Simulation summary

At the r²SCAN level, Zr substituting for Ti in Ti2WAl (space group Fm-3m) (1 in 16) shows a substitution energy of 0.5 eV.
At the HSE level, Bi substituting for Zn in Mg2ZnS2Se (space group Cmc21) (1 in 8) shows a substitution energy of 3.2 eV.
At the GGA-PBEsol level, the Mo_Nb defect in TiNbSn₄ (space group I4/mcm) (1 in 4) shows a substitution energy of 0.1 eV.
At the GGA-PBEsol level, the Pb_Ga defect in Ga₂Te₅ (space group I4/m) (1 in 16) shows a substitution energy of 1.0 eV.
According to r2SCAN+SOC, the Cu_Zn defect in RuZn₆ (space group Fm-3m) (1 in 24) (remark: doubtful: it includes the strain energy of another functional's geometry) has a substitution energy of 0.0 eV.
According to HSE, the Se_S defect in Ag₂CuSbS₄ (space group I-42m) (1 in 16) (remark: doubtful: it includes the strain energy of another functional's geometry) has a substitution energy of 0.1 eV.
At the r²SCAN level, Al substituting for Si (next to 10 Ni) in CoNi7Si2Ge2 (space group Pm) (1 in 4) shows a substitution energy of 0.0 eV.
According to PET-OMat-S (machine-learned potential), the Te_S defect (site 4 of 4) in Hg₂ZnS₂Se (space group Cm) (1 in 12) has a substitution energy of 0.4 eV.
At the BEEF-vdW level, the Pt_Ir defect in CaIrO₄ (space group P2₁/c) (1 in 4) (remark: doubtful: it includes the strain energy of another functional's geometry) shows a substitution energy of 1.4 eV.
At the GGA-PBEsol level, the Zn_In defect (site 1 of 2) in Ca₂In₃ (space group Fdd2) (1 in 18) shows a substitution energy of 0.5 eV.
At the GGA-PBEsol level, the Hf_Al defect in orthorhombic perovskite ScAlO₃ (1 in 8) shows a substitution energy of 1.9 eV.
At the PET-OMat-S (machine-learned potential) level, the Se_Te defect in CsRbTe (space group P4/nmm) (1 in 8) shows a substitution energy of -0.1 eV.
At the HSE level, Nb substituting for Mo in Ti2Mo2Rh (space group I4/mmm) (1 in 10) shows a substitution energy of 0.2 eV.
At the GGA-PBEsol level, Ag substituting for Al in double perovskite Sr2AlTaO6 (space group Fm-3m) (1 in 4) shows a substitution energy of 9.5 eV.
At the GGA-PBEsol level, Si substituting for P in Ag2CuPSe4 (space group I-4) (1 in 5) shows a substitution energy of -1.0 eV.
At the MACE-MPA-0+D3(BJ) (machine-learned potential) level, the Sn_Bi defect (site 3 of 4) in BiBr (space group P-1) (1 in 16) shows a substitution energy of 0.4 eV.
At the GGA-PBEsol level, the S_P defect (4-fold site) in Y₂Ir₄CuP₃ (space group P-4m2) (1 in 12) shows a substitution energy of 0.9 eV.
At the LDA level, Se substituting for Sb in InAl3P2Sb2 (space group Cmm2) (1 in 8) (remark: doubtful: it includes the strain energy of another functional's geometry) shows a substitution energy of -0.5 eV.
According to LDA, the Au_Ir defect in ZrIr₂Zn (space group Fm-3m) (1 in 16) (remark: doubtful: it includes the strain energy of another functional's geometry) has a substitution energy of 1.1 eV.
According to GGA-PBEsol, In substituting for Ga (site 3 of 3) in Ba2MgGa4Al3 (space group C222) (1 in 12) has a substitution energy of 0.2 eV.
At the MACE-MPA-0 (machine-learned potential) level, the In_Ge defect in CaB₂GeO₆ (space group R-3) (1 in 4) shows a substitution energy of 1.0 eV.
According to r2SCAN+rVV10, the In_Pb defect in SbPbF₇ (space group P-1) (1 in 4) has a substitution energy of 1.5 eV.
According to GGA-PBEsol, the S_O defect (site 2 of 2) in LiLa₂AuO₂Te₂ (space group P-4m2) (1 in 8) has a substitution energy of 3.7 eV.
At the optB88-vdW level, In substituting for Ge (site 3 of 4) in Ge7Si3 (space group I-4m2) (1 in 21) (remark: doubtful: it includes the strain energy of another functional's geometry) shows a substitution energy of 0.9 eV.
At the HSE level, Bi substituting for S (site 2 of 3) in La3CuSiS7 (space group P63) (1 in 14) (remark: doubtful: it includes the strain energy of another functional's geometry) shows a substitution energy of 4.3 eV.
According to GGA-PBEsol, S substituting for P (site 3 of 4) in AlB3P4 (space group R3m) (1 in 16) has a substitution energy of -0.7 eV.
At the OFR2 level, Se substituting for O in ScGeO (space group P4/nmm) (1 in 8) (remark: doubtful: it includes the strain energy of another functional's geometry) shows a substitution energy of 6.3 eV.
According to HSE, the Zr_La defect (next to 4 Ag, 6 La and 4 Zn) in La₄AgZn₃ (space group P4/mmm) (1 in 16) has a substitution energy of 0.9 eV.
At the HSE level, the W_Ti defect in TiTa₂Nb₅C₄ (space group P3m1) (1 in 4) shows a substitution energy of 0.3 eV.
At the optB88-vdW level, the Si_In defect (site 2 of 2) in In₃GaAs₄ (space group Pmm2) (1 in 12) (remark: doubtful: it includes the strain energy of another functional's geometry) shows a substitution energy of 1.1 eV.
According to r²SCAN, the La_Y defect (site 1 of 2) in Y₆GaTe₅ (space group C2/m) (1 in 18) has a substitution energy of -0.3 eV.
According to r²SCAN, the Zn_In defect in ScAg₂In₄ (space group P4/mmm) (1 in 16) has a substitution energy of 0.3 eV.